First-principles data

monoclinic ZrO2 in P21/c, Nb on Zr's site next to interstitial F, charge -1, spin 1/2, about C1 symmetry, nucleus: Zr with 7 O at 2.04 to 2.30 Å, 3.8 Å from the atom with the most spin
functional: r2SCAN on HSE06 geometries
remark: not checked against measurements
CQ(⁹¹Zr): -28.3 MHz